[r2SCAN] Tl2BaCd2O4 (C2/m) (remark: without LO-TO splitting): highest-frequency Γ mode without LO–TO splitting = 493 cm^-1
[PBEsol] tetragonal KTlH₂Cl₄ (I422, #97): formation energy = -1.07 eV/atom
[r2SCAN] orthorhombic yttrium gallium aluminum nitride (YGaAl₂N₄) (Pmm2, #25): computed minimum direct energy gap = 2.961 eV
[PBEsol] Ti4CAs2N (P-3m1): formation energy = -1.22 eV/atom
[HSE06] monoclinic Pd₂AuIn₄ intermetallic (C2/m, #12), strained +4.5% in shear between [010] and [001]: computed electronic band gap = 0.00 eV
[HSEsol] trigonal Ga₃NAs₂ (P3m1, #156), biaxially strained by +2.4% in the (101̄0) plane: lowest zone-centre optic mode frequency (negative when imaginary) = 60.08 cm^-1
[BLYP] Mg3Al2Se6 (R3): hole conductivity effective mass (directional harmonic mean) = 1.643 m_e
[r2SCAN] Si4CGe3 (Amm2), at 9 GPa: density of states within about 0.2 eV of the Fermi energy = 0.056 states/eV per atom
[PBEsol] rhombohedral beryllium cadmium zinc selenide (BeCd₂ZnSe₄) (R3m, #160): incompressibility = 58 GPa
[HSE06] Ga3AlN2As2 (P3m1): computed electronic band gap = 0.00 eV
[LDA] cubic rubidium magnesium cadmium fluoride (Rb₂MgCdF₆) (Fm3̄m, #225): average volume per atom = 14.2 Å^3/atom
[vdW-DF2] monoclinic tin titanium telluride (Sn₂TiTe₆) (C2/m, #12): formation energy = -0.24 eV/atom
[LDA] tetragonal cadmium tin selenide (Cd₃SnSe₄) (I4̄2m, #121) (remark: without LO-TO splitting): highest-frequency Γ mode without LO–TO splitting = 185 cm^-1
[mBEEF] hexagonal IrRh intermetallic (P6̄m2, #187): average volume per atom = 13.5 Å^3/atom
[HSE12] tetragonal AuIn₃As₂Te₂ (P4̄m2, #115): computed minimum direct energy gap = 0.195 eV
[PET-OMAD-S (machine-learned potential)] tetragonal Pt₂AgCu₅ intermetallic (I4/mmm, #139): polycrystalline shear modulus in the Voigt-Reuss-Hill approximation = 54.96 GPa, Young's modulus (Voigt–Reuss–Hill average) = 148.7 GPa, elastic tensor component C11 = 249.4 GPa, elastic tensor component C12 = 104.5 GPa, elastic tensor component C13 = 154.4 GPa, elastic tensor component C33 = 192.5 GPa